Crystal	Space group	Method	E_f [eV per atom]
Mg5Au3	Cmmm	PET-MAD-S 1.6 (machine-learned potential)	-0.50